{"compound": "a Si vacancy with added 4 H near the interface of SiO2 on 4H-SiC(11-20)", "system": "2.3 Å into the 4H-SiC from interface 1", "method": "HSE06 hybrid DFT", "remark": "one site in one model; the defect moves or rebonds away from this site; its rebonding leaves an atom further out short of a bond; not checked against measurements", "binding energy (positive if bound) relative to 4 free H atoms (Fermi level at the VBM of 4H-SiC) [eV]": 11.77, "binding energy (positive if bound) relative to 4 free H atoms (Fermi level at mid-gap of 4H-SiC) [eV]": 14.44}
{"compound": "Si vacancy with added 4 H near the interface of HfO2/SiO2 on Si0.75Ge0.25(001) strained to Si", "system": "3.1 Å into the Si0.75Ge0.25 from interface 1, its upper (001) face against SiO2", "method": "HISS", "remark": "one site in one model; not checked against measurements", "Eb relative to 4 free H atoms (positive if bound), at fixed charge q = 0 [eV]": 13.14, "Eb(4 H), free-atom reference, positive if bound, EF at EV(Si0.75Ge0.25) [eV]": 13.03}